Calculated properties

At the r2SCAN meta-GGA level, kesterite Cu2CdGeS4 (I-4) shows a formation energy of -0.5 eV per atom.
At the HSE06 hybrid DFT level, TaW2Ti (Imm2) shows a formation energy of 0.0 eV per atom.
At the HSE06 hybrid DFT level, CsAgCdO2 (C2/m, #12) shows a formation energy of -0.8 eV per atom.
At the DFT-LDA level, Al3PSb2 (P3m1, #156) shows a formation energy of -0.3 eV per atom.